Calculated properties

Pd2AgAl (I4/mmm) was studied in r²SCAN, where its ρ equals 9.59 g cm⁻³, its cohesive energy Ec equals 4.19 eV per atom and its DOS(EF) equals 0.227 per eV per atom.